Relaxed structures from a DFT study of these cases:
- B on Si's site with added H near the interface of HfO2/SiO2 on Si0.75Ge0.25(001) strained to Si
- B on Si's site near the interface of HfO2/SiO2 on Si0.75Ge0.25(001) strained to Si

They can include metastable forms and reference structures, such as a clean host or a free molecule. Learned potentials proposed many of the starting structures, and made any amorphous part.

A periodic cell (BGe22H5Hf33O130Si99, charge -1, net moment 1 μB), relaxed in HSE06:
290
Lattice="10.8885 0 0 0 10.8885 0 1.0626 -0.3853 38.1647" pbc="T T T"
O 2.801 2.776 0.093
O 8.271 8.15 0.138
Si 9.439 9.278 0.233
Si 4.008 3.866 0.257
Si 1.96 7.08 0.324
Si 4.023 9.406 0.312
Si 1.563 1.754 0.359
Si 7.167 6.998 0.429
Si 7.457 1.812 0.533
Si 9.087 3.573 0.53
Si 0.201 8.148 1.529
Ge 2.785 0.069 1.58
Si 5.629 2.785 1.643
Si 8.472 0.058 1.662
Si 3.026 5.52 1.657
Ge 5.542 8.193 1.653
Ge 10.912 2.762 1.787
Ge 8.255 5.403 1.764
Si 4.248 1.39 2.971
Ge 1.508 4.23 3.017
Si 9.763 6.803 2.987
Si 1.468 9.536 2.998
Ge 6.971 9.629 2.997
Si 4.285 6.819 3.133
Si 9.72 1.302 3.2
Si 6.86 4.109 3.163
Si 5.561 0.058 4.394
Si 8.297 2.728 4.434
Ge 2.879 2.751 4.375
Si 2.863 8.217 4.382
Ge 8.352 8.169 4.368
Si 0.209 -0.032 4.487
Si 0.149 5.523 4.452
Si 5.592 5.493 4.53
Si 1.531 1.385 5.819
Si 6.924 1.388 5.763
Si 4.205 4.123 5.798
Si 9.678 4.113 5.79
Si 6.977 6.848 5.84
Si 1.512 6.875 5.763
Si 9.69 9.536 5.787
Si 4.228 9.569 5.784
Ge 8.303 0.024 7.136
Ge 5.553 2.731 7.147
Si 2.912 0.068 7.166
Si 11.038 2.75 7.158
Ge 2.851 5.503 7.158
Si 8.343 5.488 7.16
Si 5.599 8.221 7.17
Ge 11.011 8.163 7.172
Si 9.679 1.39 8.526
Si 1.482 4.129 8.539
Ge 6.939 4.135 8.542
Si 4.263 6.838 8.539
Ge 1.508 9.595 8.537
Si 4.234 1.389 8.593
Si 9.642 6.818 8.581
Si 6.943 9.574 8.566
Si 10.97 0.026 9.898
Si 5.632 0.065 9.94
Si 2.894 2.822 9.883
Si 5.571 5.489 9.926
Si 11.004 5.463 9.901
Ge 2.905 8.196 9.932
Si 8.295 8.212 9.922
Ge 8.293 2.705 9.951
Si 1.492 1.423 11.105
Si 4.252 4.141 11.345
Si 9.641 4.134 11.264
Si 1.444 6.84 11.255
Si 6.928 6.846 11.26
Si 4.323 9.573 11.272
Si 9.616 9.578 11.337
Si 6.928 1.38 11.434
Ge 2.917 0.142 12.464
Ge 10.98 2.662 12.518
Si 2.835 5.556 12.591
Si 11.025 8.219 12.645
Ge 8.287 5.506 12.661
Ge 5.612 8.177 12.725
Si 8.257 -0.028 12.809
Si 5.612 2.812 12.806
Ge 1.508 4.076 13.836
Si 1.577 9.647 13.824
Si 4.244 1.343 14.05
Si 9.704 6.862 14.045
Si 4.021 6.969 14.049
Si 9.699 1.327 14.055
Si 6.974 4.209 14.197
Ge 6.96 9.467 14.353
H 4.766 5.99 14.87
Si 2.597 2.511 15.183
Si 10.883 5.224 15.188
Si 0.492 0.214 15.263
Si 8.675 3.012 15.283
Si 3.168 8.804 15.296
Si 4.985 10.411 15.363
Si 8.198 7.763 15.622
O 1.51 1.411 15.72
O 9.795 4.12 15.786
B 6.377 5.466 15.757
O 7.047 6.632 15.915
H 0.751 5.843 16.299
O 3.045 3.312 16.527
O 8.088 2.297 16.639
O 11.137 10.279 16.673
H 5.205 -0.06 16.779
O 5.548 5.093 16.782
O 2.404 8.658 16.779
O 8.846 8.015 17.13
Si 1.23 9.399 17.63
Si 2.627 3.42 18.071
Si 7.937 2.646 18.198
O 1.119 4.034 18.236
O 10.055 5.918 18.206
Si 5.44 4.564 18.288
O 6.503 3.36 18.431
Si 9.774 7.503 18.36
O 11.178 8.302 18.363
O 9.295 3.441 18.642
O 2.693 1.962 18.749
O 3.887 4.271 18.68
Si 10.543 4.491 18.81
O 1.95 10.309 18.767
O 7.73 1.305 19.048
O 5.993 5.583 19.433
Si 2.064 0.782 19.631
O 9.034 7.75 19.818
O 11.443 1.265 20.027
O 6.723 10.016 20.14
Si 7.606 0.476 20.41
O 10.747 4.696 20.392
O 9.17 0.165 20.762
Si 6.408 5.163 20.946
O 2.925 0.577 20.982
Si 10.445 1 21.241
O 7.843 4.507 21.257
Si 9.215 7.966 21.412
Hf 6.024 8.747 21.449
O 5.285 4.151 21.573
O 7.06 1.208 21.739
O 6.395 6.623 21.674
O 3.256 5.747 21.837
O 10.361 8.924 21.848
Hf 9.734 4.438 21.991
O 4.177 8.206 22.05
O 10.075 2.382 22.083
O 9.337 6.544 22.243
O 7.863 8.518 22.229
O 2.856 3.139 22.311
Si 3.898 4.353 22.343
O 1.582 7.698 22.323
O 11.175 0.278 22.497
Si 3.038 7.174 22.543
O 5.465 10.215 22.725
Hf 3.118 1.029 22.89
O 11.293 4.792 23.324
Hf 0.738 9.225 23.313
O 2.644 9.95 23.441
Hf 7.591 6.603 23.495
Hf 6.592 0.836 23.64
O 4.881 1.888 23.702
O 1.62 1.826 23.912
O 3.862 4.571 24.003
O 6.482 4.978 23.996
Hf 10.468 1.537 24.119
O 8.87 4.844 24.121
O 8.427 1.957 24.154
O 3.368 7.19 24.214
O 5.897 7.58 24.22
Hf 4.475 9.182 24.29
Hf 1.864 3.829 24.351
O 11.484 7.816 24.839
Hf 10.438 6.021 24.898
O 10.663 10.602 24.895
O 8.742 7.419 24.951
O 6.24 10.15 25.042
Hf 7.512 3.582 25.182
Hf 5.054 5.893 25.159
O 3.728 0.308 25.258
O 11.016 3.051 25.43
O 1.388 5.471 25.63
O 6.577 1.668 25.656
Hf 4.539 2.162 25.849
O 2.729 3.003 26.069
O 5.595 3.986 26.104
Hf 2.176 7.303 26.187
O 3.724 8.759 26.192
O 6.707 6.257 26.497
O 3.768 6.006 26.678
O 8.628 9.751 26.679
O 9.8 5.985 26.775
Hf 6.85 -0.251 26.9
Hf 8.316 7.564 26.948
O 1.473 0.76 27.028
O 1.299 9.11 27.045
Hf 10.546 10.415 26.957
O 7.995 3.739 27.076
Hf 3.038 10.456 27.085
O 9.94 1.44 27.209
Hf 0.952 2.697 27.334
O 4.705 0.906 27.514
O 6.51 8.831 27.724
Hf 6.521 4.907 28.064
O 1.963 6.894 28.239
O 9.988 7.921 28.188
O 7.267 1.134 28.332
O 10.395 3.901 28.367
Hf 8.883 2.484 28.547
O 2.247 3.776 28.492
O 4.915 3.691 28.652
Hf 3.398 5.453 28.669
O 8.036 6.163 28.71
Hf 9.968 5.843 28.918
O 5.23 6.399 29.012
O 10.632 10.316 29.033
Hf 0.843 8.496 29.15
O 2.785 9.708 29.054
Hf 5.6 1.874 29.364
O 0.923 1.857 29.523
O 7.306 3.45 29.572
Hf 5.77 8.338 29.555
O 5.415 10.494 29.823
O 3.732 1.508 30.058
O 11.077 6.92 30.276
O 9.271 1.856 30.433
Hf 2.354 2.963 30.375
O 2.897 5.096 30.546
O 7.381 8.215 30.535
Hf 3.622 10.37 30.7
Hf 10.894 0.472 30.752
O 9.546 4.639 30.916
O 4.424 8.486 31.066
O 0.891 9.346 31.054
O 5.851 2.492 31.409
Hf 7.928 3.23 31.569
O 1.945 0.837 31.762
O 1.059 3.676 31.832
Si 10.58 4.485 32.137
Si 7.715 8.395 32.103
O 3.505 3.376 32.23
O 7.068 4.912 32.245
O 9.172 7.825 32.35
Hf 11.161 7.856 32.323
O 9.879 0.09 32.445
O 2.398 7.205 32.424
O 7.473 9.936 32.492
Hf 2.516 5.178 32.633
Si 4.827 2.59 32.681
O 7.81 1.689 32.786
O 11.241 5.801 32.782
O 6.508 7.577 32.912
O 3.206 9.831 32.866
O 4.248 1.104 33.026
Si 8.411 0.237 33.1
O 4.729 5.945 33.104
Hf 4.053 7.944 33.136
Si 2.737 0.466 33.158
O 9.76 3.58 33.238
Si 6.377 5.929 33.256
O 5.418 3.301 34.02
O 11.164 8.715 34.103
O 1.908 0.779 34.465
O 2.442 5.2 34.587
O 8.254 0.061 34.718
O 7.178 5.833 34.667
Si 9.969 3.423 34.907
O 3.413 7.602 34.981
O 11.496 2.875 35.232
O 8.776 2.489 35.417
O 9.613 4.9 35.437
O 9.247 7.451 35.403
O 3.47 2.517 35.483
Si 10.737 8.132 35.542
Si 1.939 1.944 35.608
Si 5.094 2.779 35.554
Si 8.471 6.051 35.641
Si 2.433 6.447 35.617
Si 7.79 1.23 35.736
O 6.18 1.552 35.66
O 11.812 6.974 35.864
O 5.418 3.764 36.806
O 10.791 9.192 36.793
O 1.843 1.248 37.057
O 2.819 5.88 37.084
O 7.845 5.987 37.128
O 8.094 0.782 37.239
H 5.732 9.595 37.266
H 10.624 3.606 37.36
O 3.963 7.934 37.991
